Calculated properties

1. V₃WP₆O₂₄ [P1]: HSE06 computed band gap E_g 2.8 eV
2. Na2MnRuO6 [P21/c]: HSE06 computed band gap E_g 0.6 eV
3. CrTi2S6 [C2/m]: r2SCAN+rVV10 computed band gap E_g 0.0 eV
4. V₂PaK₃Se₆ [C2/m]: r2SCAN+rVV10 computed band gap E_g 0.9 eV
5. Cs2K2Au2O [C2/m]: HSE06 computed band gap E_g 1.8 eV
6. MnGeB₂O₆ [R3̄]: HSE06 computed band gap E_g 5.1 eV
7. WK₃Cl₂F₆ [P3̄m1]: HSE06 computed band gap E_g 2.2 eV
8. Rb2UGeTe4 [P2/m]: HSE06 computed band gap E_g 1.5 eV
9. Cu2ZnF6 [Pnnm]: HSE06 computed band gap E_g 4.8 eV
10. WMoCr [P3m1]: r2SCAN computed band gap E_g 0.0 eV
11. CuMn₃Ca₂Ge₄ [P4̄m2]: HSE06 computed band gap E_g 0.0 eV
12. PaKRbO₄ [I4mm]: HSE06 computed band gap E_g 0.7 eV
13. BaLiKBr₄ [P2₁/m]: HSE06 computed band gap E_g 5.3 eV
14. RhCaCsF₆ [Imma]: HSE06 computed band gap E_g 3.4 eV
15. CrIn₂CaF₆ [Pmmn]: HSE06 computed band gap E_g 3.1 eV
16. Al₅PtMg [P4/mmm]: r2SCAN computed band gap E_g 0.0 eV
17. β-quartz SiO₂: HSE06 computed band gap E_g 7.5 eV; vs experiment: SiO2 (amorphous): band gap = 8.9 eV (approximate)
18. Ni2GeSe4 [Pnma]: HSE06 computed band gap E_g 1.8 eV
19. Mg₂SrK₃Cl₉ [P3̄m1]: HSE06 computed band gap E_g 6.1 eV
20. C10H19Cl2N5O2 [P21]: HSE06 computed band gap E_g 5.8 eV
21. K2BaMgBr6 [P21/c]: r2SCAN+rVV10 computed band gap E_g 5.0 eV
22. WMnLaSrO₆ [I4̄]: HSE06 computed band gap E_g 1.4 eV
23. Ti₂SrBaO₆ [P4/mmm]: HSE06 computed band gap E_g 3.3 eV; vs experiment: Ba0.5Sr0.5TiO3 (alloy, Pm-3m): optical gap = 3.05 eV (film, spin-coated at 5500 rpm on Si, annealed at 850 C, Tauc plot from reflectance)
24. Mn₄Zn₃YO₁₂ [Im3̄]: HSE06 computed band gap E_g 0.0 eV
25. YBaNaCl₆ [P3̄1c]: r2SCAN+rVV10 computed band gap E_g 5.8 eV
26. PbPaUS6 [P-31c]: HSE06 computed band gap E_g 1.4 eV
27. C₈H₅FeNO₂S [P1̄]: HSE06 computed band gap E_g 4.0 eV
28. ThAg₂BaI₈ [P1̄]: r2SCAN+rVV10 computed band gap E_g 2.5 eV
29. Co₃PbCs₂F₁₂ [P1̄]: HSE06 computed band gap E_g 1.4 eV
30. Ga₄NiMgO₈ [R3m]: r2SCAN+U computed band gap E_g 2.2 eV
31. HfKF₅ [Immm]: r2SCAN computed band gap E_g 7.5 eV
32. ZnGeO₃ [Amm2]: r2SCAN computed band gap E_g 2.0 eV